Simulation summary

O vacancy with 2 Al in place of 2 Hf beside it near the interface of monoclinic HfO2(001) on amorphous SiO2, z = 0.7 Å into m-HfO2, with z = 0 at interface 1 / hybrid DFT (HSE06) (remark: one site in one model; one charge is only metastable; this method missed its lab check) / E_t − E_V (0/-1, m-HfO2) 5.78 eV